DFT results

NiO8ICl (space group No. 146), two-dimensional crystal, 2-layer
functional: PBE0
remark: doubtful
valence band maximum below the vacuum level: 10.46 eV

CdCl2-type CoCl2 (space group No. 166), two-dimensional crystal, 1 monolayer
functional: r2SCAN+rVV10
average nearest-neighbour interatomic distance: 2.427 Å
out-of-plane distance between the outermost atoms: 2.661 Å
unit-cell parameter a: 3.516 Å

NbSn2Se6 (space group C2/m), sheet, 1 layer
functional: LDA
remark: doubtful: it includes the strain energy of another functional's geometry
formation energy: -0.40 eV per atom

AuNiMn2Sb2 (space group No. 160), (11-20) surface plane, 8.6 Å thick
functional: PBEsol
work function: 4.42 eV

Zr2Pt2GeSi (space group R3m), (11-20) surface, 6.5 Å film
functional: PBE
work function: 4.01 eV

CrTi2N3 (space group No. 139), (110) surface plane, 6.3 Å thick
functional: PBE
work function: 3.15 eV

PtTe (space group R-3m), neutral Pt-on-Te antisite, 28-atom cell
functional: r2SCAN+rVV10
DOS within ~0.4 eV of E_F: 0.477 states/eV per atom

CuAu-type BiNa, (101) surface plane, 14.1 Å thick
functional: r2SCAN+rVV10
remark: doubtful: it includes the strain energy of another functional's geometry
surface energy γ: 0.40 J/m²

KNaH2, (110) film, about 10 Å thick ({100} on the underlying cubic axes), with Ag for the outermost K
functional: LDA
out-of-plane distance between the outermost atoms: 7.450 Å
distance from a substituted site to the nearest host atom in the film: 1.753 Å

CoFeMo3CrB4 (space group No. 6)
functional: PBEsol
remark: doubtful: it includes the strain energy of another functional's geometry
energy relative to the composition-weighted average of Mo4FeCoB4 and Cr4FeCoB4 in their P4/m forms: 16.45 meV/atom

In3As2Sb (space group No. 1), Cd_In (site 6 of 6), site fraction 1/12
functional: PBEsol
substitution energy E_sub: 0.58 eV

Au (space group Fm-3m)
functional: PBE+D4
DOS within ~0.2 eV of E_F: 0.284 states/eV per atom
average v_F: 13.45 10⁵ m/s

Fe5Si3 (space group No. 193)
functional: PW91
DOS within ~0.4 eV of E_F: 0.845 states/eV per atom
spin polarization near the Fermi level: -34.19 %
max. atomic spin moment m_s: 1.683 μ_B
experiment: ordered moment = 1.05 μB (D8_8 (Mn5Si3 type), for Fe, 0 K, 4d site)

α-SnO (space group P4/nmm)
functional: LDA
DOS within ~0.4 eV of E_F: 0.054 states/eV per atom

α-CaH2, V_H[0] (11-fold site), 24-atom simulation cell
functional: PBEsol
remark: doubtful
total spin magnetic moment of the cell: 1 μ_B
max. atomic spin moment m_s: 0.048 μ_B

Si3H, two-dimensional crystal
functional: HSE06@PBE
calculated widest gap in the density of states around E_F: 1.492 eV
calculated gap between the highest occupied and lowest unoccupied levels: 1.492 eV

Al4SnO8 (space group C2/m), neutral Al vacancy (4-fold site), 26-atom cell, from the pure elements
functional: MACE-MPA-0 (machine-learned potential)
ΔE_f: 11.97 eV

Ta2W2S3Se5 (space group No. 156)
functional: rVV10
DOS within ~0.4 eV of E_F: 0.373 states/eV per atom

Zr2SrBaO6 (space group No. 107)
functional: PBE
density: 5.620 g/cm3
average nearest-neighbour interatomic distance: 2.234 Å
unit-cell parameter a: 5.939 Å
c: 8.434 Å
average distance from Zr to its 6 nearest neighbors: 2.104 Å

zeta′-SnAu5 (space group No. 155), Al_Sn, site fraction 1/4
functional: PBE
remark: doubtful: it includes the strain energy of another functional's geometry
substitution energy E_sub: -0.57 eV

Ga3NAs2 (space group No. 44), (100) surface plane, 7.6 Å thick
functional: PBEsol+D3(BJ)
remark: doubtful: it includes the strain energy of another functional's geometry
surface energy γ: 0.93 J/m²

Nb3TaLi4O12 (space group No. 146)
functional: PBEsol
remark: doubtful
electron band mass: 1.26 m₀

BN (space group Fmm2), sheet, 4 layers
functional: HSE06@PBE
calculated energy gap: 4.97 eV
experiment: BN (hexagonal, P63/mmc): band gap = 5.9 eV (monolayer, 298 K, approximate value)

wurtzite CdS (space group P63mc)
functional: PBE
formation energy: -0.65 eV per atom
experiment: formation enthalpy = -149.6 kJ/mol, or -0.7753 eV/atom (greenockite)